Computed values

Compound	System	Functional	Remark	Result
bare Rh(111) substrate	ordered monolayer of the phosphonic acid C4H11O3P (R-PO(OH)2 → RPO3* + H2, R = butyl), 3.22 molecules per nm², 1 per cell	BEEF-vdW on rev-vdW-DF2 geometries	this kind of calculation missed its lab check; such changes were mostly too negative	coating-induced work function change -0.51 eV
MgO (magnesia)	Ar$_\text{i}$ migration, path: the lowest for long-range travel, charge 0	GGA-PBEsol	a rival form or path lies close; not checked against measurements	lowest principal value of the migration dipole tensor, P$_{saddle}$ − ⟨P$_{ground}$⟩ with the ground state averaged over its orientations (positive when it dilates the lattice) -21.3 eV; middle principal value of the elastic dipole difference between the transition state and the orientational average of the ground state, positive for expansion 8.9 eV; largest eigenvalue of ΔP$_{ij}$ = P$_{ij}$(saddle) − ⟨P$_{ij}$(ground state)⟩ averaged over orientations (positive for lattice expansion) 16.1 eV
Si-doped cubic BN (F-43m) with 3.12% of the B sites substituted (2.7×10²¹ cm⁻³)	periodic array of neutral dopants, at the undoped r2SCAN lattice, no spin-orbit coupling	TASK on r²SCAN geometries	not checked against measurements	doped-to-undoped band velocity ratio at the Fermi surface, corrected for supercell band folding 0.99; unfolded spectral weight at the Fermi level 94 %; Si character of the band at the Fermi surface 9.8 %; fraction of the band on the replaced host atom prior to doping, at the Fermi surface 1.9 %
amorphous In-Ga-Zn-O (In:Ga:Zn = 1:3:6)	nearest metal to an H on metal at an O vacancy holding one H (charge +1)	r²SCAN	such values missed their lab check; a learned potential made the glass; some sites include a lasting rearrangement of the glass	max abs(C_Q) of ⁷¹Ga for 13 sites with Ga as that atom 28.3 MHz; standard deviation (1σ) of the magnitude of the ⁷¹Ga quadrupolar coupling constant C_Q over 13 sites where that atom is Ga 6.6 MHz
pristine monoclinic ZrO$_2$(-111)	Cl atom (bonded to 2 Zr of the surface) of reacted SiMe2Cl2 (split into C2H6ClSi (on O and Zr) and Cl (on Zr)), coverage 0.75 per nm²	PBEsol ΔSCF on r²SCAN+rVV10 geometries	its lab check passed, but had no case like this; other products may be lower	Cl 2p3/2 core ionization energy (relative to the vacuum level of the surface with no adsorbate, calibrated using one experimental peak) 203.42 eV
a-InGaZnO$_4$ (cooling rate 3 K/ps)	O atom (neighbours Ga at 1.87 Å (which has 4 O), Zn at 1.97 Å (4 O), Zn at 2.00 Å (4 O), In at 2.20 Å (6 O)), defect-free, quenched sample 7, 1 eV broadening, energy scale calibrated to ZnO's measured peak	r²SCAN with a full core hole	such values missed their lab check; a learned potential made the glass	O K-edge absorption onset at a cross section of 0.25 Mb 532.83 eV; O K-edge XAS centroid (528–548 eV) 538.58 eV; photon energy of the 1st of 3 absorption maxima at the oxygen K edge 534.8 eV; energy of the 2nd of 3 peaks in the O K-edge XANES 537.7 eV; energy of the 3rd of 3 absorption maxima at the oxygen K edge 545.4 eV
SiO$_2$(101) (α-cristobalite, 4.9 single silanols/nm²)	gain peak (mostly the antisymmetric Si-O stretch of O bonded to two Si) in the infrared difference spectrum (after less before, reacting groups only, field normal to the surface, 20 cm-1 line width) of the step O-SiMe3* + Si2Cl6 → O-Si(SiCl3)Cl2* + SiMe3Cl (earlier: SiMe3(NMe2) binds at O-H and loses NMe2 as HNMe2; SiCl3 = trichlorosilyl), 1.6 nm² cell	r²SCAN+rVV10	not checked against measurements; the product may have lower forms	increase in infrared intensity per cell (equivalent single line of the same height) 380 km/mol
amorphous SrTiO3	reaction Ti-O + HCl → Ti-Cl + H-O of one molecule with one Ti-O bond, at one 1.8 Å bond picked as typical, with the attacked Ti bonded to 4 O, and the leaving O to 1 Ti and 3 Sr at angles of 109°, 114° and 124° to the bond, in the product	r²SCAN+rVV10	a learned potential made the glass; other bonds change too; the molecule falls apart with no barrier; the attacked bond doesn't fully break	interatomic distance from the attacked Ti center to the leaving-group O 2.00 Å; interatomic distance from the attacked Ti center to the Cl of the reacting molecule 2.63 Å; Cl–H distance (Cl from the molecule, H the transferred atom) 2.16 Å; O···H distance (leaving atom to transferred atom) 0.97 Å
amorphous oxide of Ga and Zn in the atomic ratio 2:1	O atom (bonded to 2 Ga and 1 Zn; 3.08 Å from the defect) at interstitial H (charge -1; as H on metal; nearest metals Ga at 1.6 Å, Ga at 2.7 Å, Zn at 2.8 Å, Zn at 3.0 Å and Ga at 3.0 Å)	HSE06 on r²SCAN geometries	such values missed their lab check; a learned potential made the glass; usually not the lowest form at this charge; includes a lasting rearrangement of the glass	NQCC C_Q for ¹⁷O 5.46 MHz
Ru(0001), with a quarter layer of O in hcp hollows (2×2)	band of the symmetric Ru-O stretch of O bonded to three Ru and Ti (the lower in wavenumber of 2 such; one mode per cell) at the reacting site after the step TiCl4 → TiCl3* + Cl*, 1.0 nm² cell	GGA-PBEsol	not checked against measurements; the product may have lower forms	absolute IR intensity A per cell (E-field perpendicular to the surface) 1.1 km/mol
H_i in a-In-Zn-O (In:Zn = 2:1)	168-atom sample no. 4	r²SCAN + transition-state theory	a learned potential made the glass; the activation energy is too high, to judge by measurements	E$_a$ of defect diffusion in charge state +1, 100–400 °C 1.22 eV; log10 of the Arrhenius prefactor of the diffusivity in cm²/s for charge +1 between 100 and 400 °C -1.8
amorphous Ga-Zn oxide (Ga:Zn = 1:1)	Zn atom (bonded to 4 O; 3.64 Å from the defect) at an O vacancy holding one H (charge +1; as H on metal; the missing O was bonded to 1 Ga and 3 Zn; nearest metals Zn at 1.7 Å, Zn at 2.0 Å, Ga at 2.1 Å, Zn at 2.9 Å and Ga at 3.4 Å)	r²SCAN	not checked against measurements; a learned potential made the glass; without the cell's charged background, about 0.2 eV higher per unit of positive charge; with the core hole its sign may differ	Zn 1s XPS binding energy shift (initial-state approximation) referenced to the mean of all Zn sites in the defect-free film -0.06 eV; initial-state contribution to the Zn 1s binding energy shift, referenced to the same atom with no defect present 0.05 eV
aqueous-phase Si–F bond scission in Si(OH)F$_2$-F by water (aided by HF)	3 further explicit waters, etchant at 1 mol/L, associative path	PBE0-D3(BJ)/SMD//B3LYP-D4	this method missed its lab check	ΔG(separated reactants → reactant complex) at 25 °C 19.7 kJ/mol; ΔG of TS1 for Si-O bond formation at 25 °C with respect to the separate reactants 33.2 kJ/mol
aqueous-phase oxidation of the silicon–germanium bond in Si(OH)$_3$-GeH$_3$ (a model cluster for SiGe) using H$_2$O$_2$ as the oxidant along with NH$_3$	3 further explicit waters, etchant at 1 mol/L, its parts already together, multistep oxidation	LC-ωPBE-D3(BJ)/SMD//B3LYP-D4	this method missed its lab check; the change with temperature is unreliable; ωB97M-V's barriers for Ge and SiGe are far above those from measured etch rates	per-bond log10 TST rate (rate in s⁻¹) for 1 M preassociated etchant at T = 80 °C -0.9
one adsorbed S atom on the bare (10-10) surface of AlN	-	rev-vdW-DF2	the same calculation in r2SCAN+rVV10 missed its lab check on barriers; assumes that the spin changes freely along the path	lowest hopping diffusion barrier 1.436 eV; second-lowest directional hopping barrier for surface diffusion 1.663 eV
H-transfer step from adsorbed CH$_3$CH$_2$CH$_2$ to the Ir(100) surface, CH$_3$CH$_2$CH$_2$* → CH$_3$CHCH$_2$* + H*	-	RPBE//rev-vdW-DF2	not checked against measurements	surface reaction energy ΔE, each adsorbate in its own cell -0.39 eV